Computed values

Q: What does rev-vdW-DF2 give for Hf5Si3 (P63/mcm)?
A: The D(E) averaged from about 0.4 eV below to about 0.4 eV above EF is 0.490 states/eV per atom.

Task: estimate the DFT (r2SCAN) result for Pt2Co4NiIr3Al10 (Cm) (remark: doubtful).
Answer: E_f -0.8 eV/atom